Computed values

compound & case & theory & remark & harmonic normal-mode frequency [1/cm] \\
\hline
hydroxylated α-cristobalite SiO$_{2}$(101) (single silanols, 4.9 OH/nm²) & band of the C-C stretch of CH3 bonded to C (one mode per cell) at the reacting site after the step O-SiMe3* + AlMe2(OiPr) → O-AlMe(OiPr)* + SiMe4 (earlier: SiMe3(NMe2) binds at O-H and loses NMe2 as HNMe2), supercell cross-section 1.6 nm² & r2SCAN+rVV10 & such values missed their lab check in r2SCAN+rVV10; the product may have lower forms & 867 \\